{"formula": "transition-state structure for vapor-phase formation of W(OH)F5 and SiF(OSiH3)3 from WF6 and Si(OH)(OSiH3)3", "case": "singlet path; second reactant: a molecular model of a lone silanol; surface modeled: silica", "xc": "ωB97X-D3(BJ)", "Si-F distance (forming bond) [angstrom]": 1.79, "forming-bond Si-F Mayer BO": 0.63}